## W$_2$Ti$_2$CN$_3$ (#25)
r²SCAN results
λ: 0.469
average distance an electron travels between collisions at room temperature: 4.877 nm

## W (wolfram) (#229), +2.25% [110] uniaxial strain
GGA-PBEsol results
λ: 0.303
average distance an electron travels between collisions at room temperature: 16.71 nm
observed: unstrained W (Im-3m): electron–phonon coupling constant 0.28 (bulk value)

## Nb2CN (Cmc21)
r²SCAN results
λ: 0.460
average distance an electron travels between collisions at room temperature: 5.080 nm

## Ca$_2$SiAl (#63), at the lattice parameters of Ca$_2$GaAl
r²SCAN results
λ: 0.798
average distance an electron travels between collisions at room temperature: 3.084 nm

## Al$_3$Ru$_4$Nb (#47)
r²SCAN results
λ: 0.275
average distance an electron travels between collisions at room temperature: 10.07 nm

## B27 titanium monosilicide, biaxially strained by +1% in the (001) plane, cell otherwise fixed
r²SCAN results
λ: 0.127
average distance an electron travels between collisions at room temperature: 14.55 nm

## fcc iridium (#225)
GGA-PBEsol results
λ: 0.392
average distance an electron travels between collisions at room temperature: 9.290 nm
observed: electron–phonon coupling constant 0.35 (fcc)

## TaWN2 (Cmc21)
r²SCAN results
λ: 0.962
average distance an electron travels between collisions at room temperature: 3.090 nm

## RhIrRuTa (#47), at the lattice parameters of TaRuIrCo
r²SCAN results
λ: 0.306
average distance an electron travels between collisions at room temperature: 12.25 nm

## HfRe (Pm-3m)
r²SCAN results
λ: 0.324
average distance an electron travels between collisions at room temperature: 13.24 nm

## α′-InAg$_3$
r²SCAN results
λ: 0.361
average distance an electron travels between collisions at room temperature: 16.65 nm

## Li$_2$Pt$_3$ (#164)
GGA-PBEsol results
remark: doubtful: the result may have an error that comes from the set-up or the analysis
λ: 1.155

## ScZn2 (Fd-3m)
GGA-PBEsol results
λ: 0.486
average distance an electron travels between collisions at room temperature: 3.409 nm

## NbTiB$_4$ (#47), 1:1 superlattice
r²SCAN results
λ: 0.320
average distance an electron travels between collisions at room temperature: 15.22 nm

## AuAgLa$_2$ (#38)
r²SCAN results
remark: doubtful
λ: 0.433

## Pd$_3$Pt (#65)
r²SCAN results
λ: 0.424
average distance an electron travels between collisions at room temperature: 6.408 nm